Calculated properties

BaSr2F7 (C2/m) / r2SCAN meta-GGA / Ba 5p electron count per atom (filled states) 5.9 / occupied Ba 5p band centre relative to the VBM -8.36 eV / F 2p electron count per atom (filled states) 5.7 / occupied F 2p band centre relative to the VBM -1.13 eV
BaMoO3(SeO3) (P21/c) / r2SCAN meta-GGA / O 2p electron count per atom (filled states) 4.9 / occupied O 2p band centre relative to the VBM -2.34 eV